Q: What does PBEsol+DMFT give for Nb5MoSn2 [P-4m2]?
A: The highest long-lived on-site d-electron moment in the paramagnetic (PM) phase is 0.116 μ_B, the maximum instantaneous local moment of a d shell is 1.783 μ_B and the quasiparticle mass enhancement 1/Z is 1.114.

Q: What does PBEsol+DMFT give for As on the P site in CrPS4 [C2/m, monoclinic] (1/6 substitution)?
A: The highest long-lived on-site d-electron moment in the paramagnetic (PM) phase is 3.102 μ_B and the maximum instantaneous local moment of a d shell is 3.309 μ_B.